Simulation summary

The reaction Si-Si + HCl → Si-Cl + H-Si of one molecule with one Si-Si bond in SiOₓ glass (x = 1.75, simulated as Si₄₀O₇₀) (at one 2.35 Å bond picked for a low transition state, with the attacked Si bonded to 3 O and 1 Si, and the leaving Si to 3 O and 1 Si at angles of 105°, 112° and 116° to the bond, at the transition state) was studied in r2SCAN+rVV10 (remark: the glass is a bond-switching model; other bonds change too), where its QTAIM charge of the attacked Si center equals 3.11 e, its leaving Si Bader charge equals 2.99 e, its QTAIM charge of the molecule's Cl atom equals -0.60 e and its q_Bader(transferred H) equals -0.66 e.
Within r2SCAN + one-dimensional multiphonon theory with HSE06 coupling, Cd on Ti's site in tetragonal SrTiO3 (I4/mcm) (net spin 1 μB at charge +1 and 0 μB at charge 0, in a metastable form at charge 0) (remark: one charge would lose its carrier to a band; depends on the cell's size; may include a distortion of the host itself; from an extrapolated curve; such values missed their lab check badly, and real capture can be far faster) is found to have a direct multiphonon-emission cross section for valence-band hole capture at 300 K, q = 0 of 5.5e-18 cm².
An O atom (bonded to 2 In and 2 Zn; 3.16 Å from the defect) at an O vacancy holding one H (charge -1; as H on metal; the missing O was bonded to 1 In and 3 Zn; nearest metals Zn at 1.5 Å, Zn at 1.9 Å, In at 2.2 Å, Zn at 2.7 Å and Zn at 2.9 Å) in amorphous In-Zn-O with In:Zn = 1:3 was studied in r²SCAN (remark: such values missed their lab check; a learned potential made the glass; it may ionize in a larger cell; metals trap two of the electrons, and in HSE06 such forms are almost never as stable as charge +1; the sign means little, as η is near 1), where its ¹⁷O quadrupolar coupling constant C_Q equals -0.86 MHz and its EFG tensor asymmetry equals 0.93.
The reaction O-Zr(NEtMe)3* + H2O → O-Zr(NEtMe)2(OH)* + HNEtMe (co-reactant's ligand exchange; following O-H* + Zr(NEtMe)4 → O-Zr(NEtMe)3* + HNEtMe; the grafted Zr is bonded to one O and one OH of the surface) on amorphous Ta₂O₅ with 4.7 OH/nm² (1.27 nm² simulation cell) was studied in HSE06-D3(BJ)//r2SCAN+rVV10 (remark: not checked against measurements; one patch of a glass that a learned potential made; other bonds change too), where its net reaction energy including product desorption, from separated reactants to separated products equals -0.21 eV, its energy of the adsorbed products relative to the separated reactants, before desorption equals -1.19 eV and its desorption energy of the gaseous product equals 0.99 eV.
La(Hf)-Zr(Hf) in monoclinic hafnium oxide (P2₁/c) (charge -1, atom: Hf with 7 O at 2.04 to 2.25 Å, 3.4 Å from the defect) was studied in HSE06 ΔSCF on r2SCAN geometries (remark: such values missed their lab check, which had only other elements; the frozen core may make Hf's shifts 10 to 20% too large), where its change in hafnium 4f binding energy from its perfect-crystal value equals -0.36 eV.
Si-N bond breaking in silicon nitride (modeled by the cluster Si(NH₂)₃-N(SiH₃)₂) by an aqueous etchant of HF plus H₃PO₄ (microsolvated with 3 more H2O, 1 mol/L etchant, pre-formed etchant complex, another alternative beyond the first, associative) was studied in PBE0-D3(BJ)/SMD//B3LYP-D4 (remark: this method missed its lab check; rough, as a constrained structure stands in for a saddle; ωB97M-V's Si-N barriers are far below those from measured etch rates), where its largest free energy barrier at 25 °C measured from the reactants or any preceding minimum equals 112.7 kJ mol⁻¹.
An O atom (bonded to 3 In and 1 Zn; 3.48 Å from the defect) at an O vacancy holding one H (charge -1; as H on metal; the missing O was bonded to 1 In, 1 Ga and 2 Zn; nearest metals In at 2.0 Å, Zn at 2.0 Å, Zn at 2.1 Å, Ga at 2.2 Å and Zn at 3.4 Å) in amorphous In-Ga-Zn-O (In:Ga:Zn = 1:1:2) was studied in LAK on r2SCAN geometries (remark: such values missed their lab check; a learned potential made the glass; metals trap two of the electrons, and in HSE06 such forms are almost never as stable as charge +1), where its ¹⁷O quadrupolar coupling constant C_Q equals 1.10 MHz.
Within BEEF-vdW on rev-vdW-DF2 geometries, an ordered monolayer of the carboxylic acid C3H6O2 (R-COOH → RCOO* + ½ H2, R = ethyl) on clean rhodium (111) surface (2-molecule cell, 4.6 molecules/nm²) (remark: this kind of calculation missed its lab check; such changes were mostly too negative) is found to have a work function shift relative to the uncoated surface of -1.40 eV.
Within DD-PBE0 on HSE06 geometries, Zn(In)-Zr(In) in cubic indium oxide (charge +1, spin 1/2, on the In site with 6 O at a mean 2.19 Å and the In site with 6 O at a mean 2.19 Å, about C1 symmetry, nucleus: In with 6 O at 2.12 to 2.26 Å, 2.26 Å from the atom with the most spin) is found to have an indium-115 quadrupole coupling constant eQV_zz/h of 170 MHz and a Voronoi atomic spin population ρ of -0.006 electrons.
Within HSE06, Ge on Zr's site next to Ge on Zr's site in monoclinic ZrO2 (P21/c) (charge +1, spin 1/2, about Ci symmetry, nucleus: Zr with 7 O at 2.03 to 2.44 Å, 3.92 Å from the atom with the most spin, mean of 2 alike) (remark: the isotropic part lacks core polarization) is found to have a ⁹¹Zr dipolar hyperfine term T (A∥ = a_iso + 2T) of -0.30 MHz.
Within PBE0-D3(BJ)/SMD//B3LYP-D4, aqueous-phase Si–O bond breaking by H₃PO₄ in the Si(OH)₃-OC(O)CH₃ cluster modelling deposited SiO₂ (microsolvated by 3 extra waters, 1 mol/L etchant, associative route) (remark: this method missed its lab check) is found to have a Gibbs free energy of the reactant complex relative to the separated reactants at 25 °C of 3.1 kJ mol⁻¹, a free energy of the Si–O bond-forming transition state TS1 relative to the isolated reactants at 25 °C of 33.6 kJ mol⁻¹, a free energy of the adduct intermediate relative to the isolated reactants at 25 °C of 15.1 kJ mol⁻¹ and a ΔG of the product complex vs. separated reactants (25 °C) of -22.8 kJ mol⁻¹.
An O atom (bonded to 2 Ga and 2 Zn; to 2 Ga and 1 Zn without the defect; 2.37 Å from the defect) at an O vacancy (charge +2; the missing O was bonded to 2 Ga and 1 Zn; nearest metals Zn at 1.6 Å, Ga at 2.2 Å, Ga at 2.6 Å, Zn at 3.2 Å and Ga at 3.3 Å) in amorphous Ga-Zn-O with Ga:Zn = 1:1 was studied in LAK on r2SCAN geometries (remark: such values missed their lab check; a learned potential made the glass; includes a lasting rearrangement of the glass), where its ¹⁷O quadrupolar coupling constant C_Q equals 3.34 MHz.
Within HSE06, Hf on Si's site next to Sn on Si's site in α-quartz SiO2 (P3221) (charge -1, spin 1/2, about C1 symmetry, nucleus: O with 2 Si at 1.61 to 1.62 Å, 3.14 Å from the atom with the most spin) (remark: a lower, rearranged state exists) is found to have a ¹⁷O A-tensor eigenvalue of smallest magnitude of -36.4 MHz, a ¹⁷O A-tensor eigenvalue of intermediate magnitude of -36.5 MHz, a ¹⁷O A-tensor eigenvalue of largest magnitude of -48.5 MHz and a core-polarization contribution to the ¹⁷O isotropic hyperfine coupling constant of 2.41 MHz.
the Al_Hf substitution in the TiN(001)/amorphous HfO₂/TiN(001) sandwich (z = 3.2 Å from the outer electrode plane, interface 1, amorphous HfO₂, bonds to 1 N and 5 O, 8.6×10¹³ per cm²) was studied in HSE06 (remark: one site in one model; the defect moves or rebonds away from this site; includes a wider rearrangement of the stack; only its sign was checked against measurements), where its electron injection barrier shift (positive = EWF increase) equals 0.24 eV.
Within r2SCAN on r2SCAN+rVV10 geometries, an O atom (bonded to C, and to Ti of the surface; accepting an H bond from O) of intact adsorbed acetylacetone (enol) on surface-hydroxylated anatase TiO₂(001) (4.7 OH_t/nm²) (surface coverage 0.78 nm⁻²) (remark: the real surface's full reconstruction is left out) is found to have a Bader atomic charge q(O) in the electronic ground state of -1.23 e, a net Bader charge of the core-ionized oxygen atom, core-hole charge included of -0.75 e and a gain in QTAIM electron population of the adsorbate due to the core hole (exaggerates the charge transfer) of 0.14.
Sc(Hf)-Si(Hf) in HfZrO₄ (HZO) (Pc) (polar orthorhombic phase, Hf and Zr in alternate (001) planes, charge -1, C1 symmetry, local vibrational mode: the 3rd highest of 3) was studied in r²SCAN (remark: the structure may be metastable in r2SCAN; may lie within the host's longitudinal optical band), where its proportion of the vibrational mode's kinetic energy localised on the silicon of the defect equals 0.36, its fraction of the mode's kinetic energy on one O atom 1.68 Å from the defect Si atom equals 0.20, its fraction of the mode's kinetic energy on one O atom 1.69 Å from the defect Si atom equals 0.16, its fraction of the mode's kinetic energy on one O atom 1.67 Å from the defect Si atom equals 0.07 and its fraction of the mode's kinetic energy on one O atom 1.65 Å from the defect Si atom equals 0.02.
the aqueous cleavage of the Al-O bond of [Al(OH)3-OSi(OH)3]⁻ (a cluster model of a silicate of Al) by water (pure-water hydrolysis, 3 explicit water molecules added) was studied in PBE0-D3(BJ)/SMD//B3LYP-D4 (remark: this method missed its lab check; the metal has fewer neighbors than in many solids, so may react far more easily than its film; the metal may hold too few waters; ωB97M-V's barriers on metals are below measured ones; forms with a further bridge, which can be much lower, were left out), where its largest free energy barrier at 25 °C measured from the reactants or any preceding minimum equals 63.4 kJ mol⁻¹ and its common logarithm of the transition-state theory (TST) rate per bond per second in pure water at 25 °C equals 1.7.
thermal MoCp2Cl2/O₃ ALD of Mo on Mo(110) (doses: 10 Pa for 2 s then 100 Pa for 10 s, with 5 s purges) was studied in a mean-field microkinetic model on optB88-vdW//rev-vdW-DF2 (worse than guessing on published processes) (remark: this model missed its lab check; the precursor already loosens a ligand as it lands; the model has no sink for the precursor's carbon, so any that stays limits growth; saturation is unsure, as dense layers rebuild the surface; no growth of Mo, with solid C favoured; that may be false, as this functional puts deposition too far uphill), where its net per-cycle Mo growth at 100 °C equals 0.00 atoms/nm² and its net per-cycle Mo growth at 200 °C equals 0.00 atoms/nm².
Within r²SCAN, a Ga atom (bonded to 4 O; 2.95 Å from the defect) at interstitial H (charge -1; as a hydroxyl; nearest metals Zn at 2.3 Å, Zn at 2.4 Å, Zn at 2.5 Å, In at 2.9 Å and Zn at 2.9 Å) in amorphous In-Ga-Zn-O (In:Ga:Zn = 5:1:6) (remark: not checked against measurements; a learned potential made the glass; it may ionize in a larger cell; metals trap two of the electrons, and in HSE06 such forms are almost never as stable as charge +1; includes a lasting rearrangement of the glass; without the cell's charged background, about 0.2 eV higher per unit of positive charge; with the core hole its sign may differ) is found to have a Ga 1s binding energy shift in the initial-state approximation, relative to the Ga mean in the pristine film of 0.24 eV and a change in the atom's initial-state Ga 1s binding energy on introducing the defect of -0.15 eV.
N(C)-Hᵢ in 4H-silicon carbide (lowest-energy configuration for each charge state) was studied in r²SCAN (remark: not checked against measurements), where its P_min (q = 0), lowest principal value of the elastic dipole tensor Pij (P > 0 for expansion) equals -2.9 eV, its second-largest principal component of the elastic dipole tensor for charge state 0 (positive if the defect expands the lattice) equals 0.5 eV and its largest eigenvalue of the defect force-dipole tensor at charge 0 (positive when the defect expands the lattice) equals 2.1 eV.
the gas-phase oxidative addition Ir(acac) + CH4 → IrH(acac)(CH3) (acac: acetylacetonate) was studied in transition-state theory with Eckart tunneling on PW6B95-D3(BJ)//ωB97X-D3(BJ) (remark: the same calculation in ωB97M-V missed its lab check on rates; in ωB97M-V at 300 °C it's limited by collisions, so only an upper bound; overstated, as the saddle lies below the reactants; may be far slower at low pressure), where its log10 k_HPL at 100 °C (k in cm³/molecule/s) equals -9.2, its log10 k_HPL at 200 °C (k in cm³/molecule/s) equals -9.2, its log10 k_HPL at 300 °C (k in cm³/molecule/s) equals -9.2 and its log10 k_HPL at 400 °C (k in cm³/molecule/s) equals -9.1.
An O atom (bonded to 2 Si at 1.61 to 1.64 Å with an angle of 152°; 3.4 Å from the defect's centre; 0.6 Å into the amorphous Si4O5N2 from the interface) at an O vacancy with added H (charge +1; 0.1 Å into the Si from the interface) in a stack of Si4O5N2 on Si(001) was studied in PBEsol ΔSCF on HSE06 geometries (remark: atoms' shifts narrowly missed their lab check; one small model of the interface), where its EB − ⟨EB⟩ for O 1s (average taken inside the amorphous Si₄O₅N₂ without the defect) equals -0.19 eV, its initial-state component of the O 1s binding-energy shift, referenced to the average peak position inside the pristine a-Si₄O₅N₂ equals 0.73 eV and its final-state shift ΔEFS(O 1s) vs. the mean line inside a-Si₄O₅N₂ without the defect equals -0.92 eV.
Within ωB97M(2) with measured sublimation enthalpies and rev-vdW-DF2's formation energy of the solid, Mo(N(CH₃)₂)4(gas) + 4 Si₂Cl₆(gas) → MoSi₂(solid) + 6 SiCl₄(gas) + 4 CH₃NCH₂(gas) + 2 H₂(gas) (remark: the same calculation in ωB97M-V missed its lab check) is found to have a 298 K reaction enthalpy of 0.00 eV.
A W(Al) center in alpha-alumina (R3̄c) (N↑ − N↓ equivalent to 1 μB at q = +2 and 2 μB at q = +1) was studied in r2SCAN + one-dimensional multiphonon theory with HSE06 coupling (remark: a lower state was found; from an extrapolated curve; such values missed their lab check badly, and real capture can be far faster), where its direct multiphonon-emission cross section for valence-band hole capture at 300 K, q = +1 equals 1.3e-21 cm².
the reaction Ti(N(CH3)2)4* → Ti(CH3NCH2)(N(CH3)2)3* + H* on Si-terminated C54-TiSi2(111) precovered with 7.7 CH3 per nm² (periodic surface cell of 1.82 square nanometres) was studied in RPBE//rev-vdW-DF2 (remark: the surface itself rearranges), where its ETS − E(gas-phase reactant) equals 2.54 eV.
Within HSE06, Sb(Ge)-Hᵢ in diamond-cubic germanium (Fd3̄m) (lowest-energy configuration for each charge state) is found to have a ΔE^f (q = 0, hydrostatic, ΔV/V0 = -1.5%) of 102 meV, a ΔE^f (q = 0, hydrostatic, ΔV/V0 = +1.5%) of -100 meV, a strain-induced change in formation energy of the defect in charge state 0, most favourable orientation, (001) biaxial strain of -2% of 173 meV, a strain-induced change in formation energy of the defect in charge state 0, most favourable orientation, (001) biaxial strain of +2% of -178 meV, an E_form(ε = -1%) − E_form(ε = 0), uniaxial σ ∥ [110], q = 0, lowest-energy orientation of 32 meV and an E_form(ε = +1%) − E_form(ε = 0), uniaxial σ ∥ [110], q = 0, lowest-energy orientation of -55 meV.
Within dielectric-dependent r2SCAN hybrid on r2SCAN geometries, Sn substituting for In at the In core of a 30° Shockley partial in InP (indium phosphide) (F4̄3m) (Burgers vector 1/6⟨112⟩, line along ⟨110⟩, glide plane (111), core structure: glide set, with its core atoms paired along the line, one defect per 16.7 Å of line) (remark: the same calculation in r2SCAN missed its lab check in Si; includes the potential of a charged line, which depends on the cell) is found to have a dislocation binding energy of the defect with charge +1, positive if attractive of 0.76 eV.
Within G0W0@ωB97X-D3(BJ)//ωB97X-D3(BJ), gaseous SeCl4 (name: selenium tetrachloride) is found to have an electron binding energy of occupied level 1, numbered downward from the highest with degenerate levels taken together of 10.5 eV, an electron binding energy of occupied level 2, numbered downward from the highest with degenerate levels taken together of 11.2 eV, an electron binding energy of occupied level 3, numbered downward from the highest with degenerate levels taken together of 11.4 eV, an electron binding energy of occupied level 4, numbered downward from the highest with degenerate levels taken together of 12.9 eV, an electron binding energy of occupied level 5, numbered downward from the highest with degenerate levels taken together of 13.4 eV and an electron binding energy of occupied level 6, numbered downward from the highest with degenerate levels taken together of 13.7 eV.
Within PBEsol on HSE06 geometries, Bi(Si)-Se(Si) in c-silicon (charge 0, spin 1/2, about C3v symmetry, nucleus: Bi with 3 Si at 2.62 to 2.63 Å and 1 Se at 3.16 Å, part of the defect, 3.86 Å from the atom with the most spin) (remark: probably depends on the cell's size; rough, as it's sensitive to the k-mesh; the isotropic part lacks core polarization) is found to have a ²⁰⁹Bi isotropic hyperfine parameter a of 259 MHz and an anisotropic ²⁰⁹Bi hyperfine constant b (A∥ = a + 2b) of 0.80 MHz.
A Bᵢ center in VC (vanadium carbide) (Fm3̄m) (lowest-energy site, B coordinated by 4 C and 4 V) was studied in r²SCAN (remark: run without spin, though r2SCAN would give the crystal moments), where its closest B-C contact equals 1.69 Å, its closest B-V contact equals 2.08 Å and its shortest distance from B to any C site of the undistorted host lattice equals 1.80 Å.
interstitial H near the orthorhombic HfO₂(100)/amorphous SiO₂ interface (4.0 Å into the orthorhombic HfO2 from interface 2, bonded to 1 O at charge +1, bonded to 3 Hf at charge -2, Fermi level at the VBM of orthorhombic HfO2, against H2 molecules) was studied in HISS (remark: one site in one model; its depth differs with its charge; not checked against measurements), where its formation energy of the defect with charge q = -2 equals 12.52 eV.
the gas-phase protolysis SiH2IOH + H2O → SiH2(OH)2 + HI was studied in ωB97X-D3(BJ), where its r(Si–I) of the reacting bond in the first reactant equals 2.43 Å, its Si-I Mayer BO (reacting bond, reactant 1) equals 1.13, its q(Si) (Hirshfeld, reactant 1) equals 0.37 e, its d(H–O) of the reacting bond in the second reactant equals 0.96 Å and its H-O Mayer BO (reacting bond, reactant 2) equals 1.00.